{"compound": "HfNi2Ge", "space_group": "P63/mmc", "method": "GAM", "formation enthalpy [eV atom⁻¹]": -0.56}
{"compound": "tetragonal Cs₅AuO₂Te", "space_group": "P4/mmm", "method": "LAK", "remark": "doubtful: it includes the strain energy of another functional's geometry", "formation enthalpy [eV atom⁻¹]": -1.23}
{"compound": "hexagonal La₂PdNiSb₂", "space_group": "P-6m2", "method": "HSE06", "remark": "doubtful: it includes the strain energy of another functional's geometry", "formation enthalpy [eV atom⁻¹]": -1.21}
{"compound": "tetragonal InGaAlBP₄", "space_group": "I-4", "method": "SCAN", "formation enthalpy [eV atom⁻¹]": -0.36}
{"compound": "TaNi2Si2", "space_group": "I4/mmm", "method": "r2SCAN", "formation enthalpy [eV atom⁻¹]": -0.52}
{"compound": "monoclinic Be₂Si₂P₃Sb", "space_group": "C2", "method": "r2SCAN", "formation enthalpy [eV atom⁻¹]": -0.28}
{"compound": "TiRhAl2", "space_group": "P4/mmm", "method": "PBEsol", "formation enthalpy [eV atom⁻¹]": -0.72}
{"compound": "orthorhombic AgSn₂Te₃", "space_group": "Immm", "method": "PET-MAD-S 1.6 (machine-learned potential)", "formation enthalpy [eV atom⁻¹]": -0.21}
{"compound": "hexagonal Cu₆ZnGe", "space_group": "P-6m2", "method": "PBEsol", "formation enthalpy [eV atom⁻¹]": -0.06}
{"compound": "AlAsO4", "space_group": "F-43m", "observed": "AlAsO4 (P3121): formation enthalpy -1431.1 kJ/mol (298.15 K)", "method": "r2SCAN", "formation enthalpy [eV atom⁻¹]": -2.11}
{"compound": "cubic Mg₆ZrS₈", "space_group": "Fm-3m", "method": "r2SCAN", "formation enthalpy [eV atom⁻¹]": -1.69}
{"compound": "VGe2I6", "space_group": "C2/m", "method": "N12", "remark": "doubtful: it includes the strain energy of another functional's geometry", "formation enthalpy [eV atom⁻¹]": -0.32}
{"compound": "monoclinic CsRbThPbS₄", "space_group": "P2/m", "method": "r²SCAN+SOC", "formation enthalpy [eV atom⁻¹]": -1.63}
{"compound": "rhombohedral InAl₆P₆As", "space_group": "R3m", "method": "HSE06", "formation enthalpy [eV atom⁻¹]": -0.65}
{"compound": "cubic Mg₂NiAg", "space_group": "Fm-3m", "method": "r2SCAN", "formation enthalpy [eV atom⁻¹]": -0.10}
{"compound": "rhombohedral CaPdSb₂O₆", "space_group": "R3", "method": "r2SCAN", "formation enthalpy [eV atom⁻¹]": -1.39}
{"compound": "orthorhombic TaNb₅Cd₃Ag", "space_group": "Amm2", "method": "r2SCAN", "formation enthalpy [eV atom⁻¹]": 0.10}
{"compound": "tetragonal LuScZnIn", "space_group": "I4/mmm", "method": "PBEsol", "formation enthalpy [eV atom⁻¹]": -0.42}
{"compound": "Hg2Cu3", "space_group": "C2/m", "method": "PBEsol", "formation enthalpy [eV atom⁻¹]": 0.12}
{"compound": "cubic ZrS₂", "space_group": "Fd-3m", "observed": "ZrS2 (P-3m1): formation enthalpy -135.3 kcal/mol (298 K)", "method": "vdW-DF2", "formation enthalpy [eV atom⁻¹]": -1.78}
{"compound": "tetragonal MgAg₂SnS₄", "space_group": "I-42m", "method": "r²SCAN+D3(BJ)", "formation enthalpy [eV atom⁻¹]": -0.71}
{"compound": "tetragonal AgAl", "space_group": "P4/mmm", "method": "MACE-MPA-0 (machine-learned potential)", "formation enthalpy [eV atom⁻¹]": -0.02}
{"compound": "tetragonal MoIr₄Al₅", "space_group": "P4/mmm", "method": "HSE06", "formation enthalpy [eV atom⁻¹]": -0.93}
{"compound": "Sc4Si3", "space_group": "I-43d", "method": "PET-OMat-S (machine-learned potential)", "formation enthalpy [eV atom⁻¹]": -0.71}